- ordered Cd0.4Hg0.6S0.2Te0.8 (space group Cm, no. 8): r2SCAN shortest distance from Cd to its first shell of neighbours 2.546 Å, longest distance from Cd to its first shell of neighbours 2.861 Å